formula & case & method & remark & zero-point correction to the activation barrier [eV] \\
\hline
Si(100)-(2×1) surface with every surface dimer terminated by one F per atom & etch step (*Si)2SiF2 → the surface without it + SiF2(g) (SiF2 leaving; once the site has reacted with 1 F2), 1.18 nm² cell & r2SCAN+rVV10 & the saddle may be that of another motion & -0.10 \\